Simulation summary

Task: estimate the r2SCAN result for tetragonal La2FeIr4Ga3 [No. 115] (remark: not the ground state).
Answer: lowest q = 0 optical phonon frequency ν_opt (minus sign if imaginary) 46.72 cm-1

Task: estimate the BEEF-vdW result for KRhS2 [R3m].
Answer: lowest q = 0 optical phonon frequency ν_opt (minus sign if imaginary) 102.2 cm-1

Q: What does MACE-MPA-0 (machine-learned potential) give for hexagonal Hf4AuZnC2 [No. 187]?
A: The lowest q = 0 optical phonon frequency ν_opt (minus sign if imaginary) is 37.30 cm-1.

Q: What does PET-OMAD-S (machine-learned potential) give for MgPd6Al [P4/mmm]?
A: The lowest q = 0 optical phonon frequency ν_opt (minus sign if imaginary) is 91.61 cm-1.

Task: estimate the PBEsol result for KNaNb2Se6 [Cmm2].
Answer: lowest q = 0 optical phonon frequency ν_opt (minus sign if imaginary) 44.14 cm-1

Q: What does PET-OMAD-S (machine-learned potential) give for Cu3NbTe4 [I-42m]?
A: The lowest q = 0 optical phonon frequency ν_opt (minus sign if imaginary) is 46.08 cm-1.

Q: What does PBEsol give for monoclinic Sc4FeSeS2 [No. 10]?
A: The lowest q = 0 optical phonon frequency ν_opt (minus sign if imaginary) is 63.68 cm-1.

Task: estimate the PET-OMat-S (machine-learned potential) result for tetragonal CaZr2Pt3 [No. 123].
Answer: lowest q = 0 optical phonon frequency ν_opt (minus sign if imaginary) 39.28 cm-1